Within r²SCAN, Co3MgRuZr3 (Cm, monoclinic) is found to have a ρ of 7.495 g cm⁻³, an average nearest-neighbor distance of 2.694 Å, a mean Ru–neighbor distance (8 nearest neighbors) of 2.790 Å and a mean Co–neighbor distance (8 nearest neighbors) of 2.736 Å.